Simulation summary

crystal & case & method & remark & stable charge state at the a-In₃GaZn₂O₈ VBM [e] \\
\hline
N on O's site with added H near the interface of amorphous HfO2 on amorphous In3GaZn2O8 & 6.4 Å into the amorphous In3GaZn2O8 from interface 1 & hybrid DFT (HSE06) & one site in one model; shallow levels aren't counted; the passivant doesn't stay bonded at the defect; includes a wider rearrangement of the stack; a more oxidized form may be more stable; its depth differs with its charge & 6 \\